compound  symmetry  case  theory  remark  maximum S²σ/τ at room temperature [×10¹⁰ W/(m K² s)]  maximum S²σ/τ at 600 K [×10¹⁰ W/(m K² s)]  maximum S²σ/τ at 900 K [×10¹⁰ W/(m K² s)]
ordered inverse spinel Zn₂SnO₄  P4₁22  conduction electrons  r2SCAN + spin-orbit coupling  -  2.0  5.6  10
Cd₂OS  I4̄2d  hole transport  r2SCAN + spin-orbit coupling  The undoped crystal's own electrons and holes change the coefficient by 10 μV/K or more up to 10¹⁸ per cm³ at 600 K and up to 10¹⁹ at 900 K, and the second set's often at heavier doping and lower temperature too. Those values, of which some even have their sign reversed, hang on the gap, and on giving electrons and holes the same relaxation time. r2SCAN usually makes a gap too narrow. HSE06 gives these bands a gap of 1.33 eV  13  36  55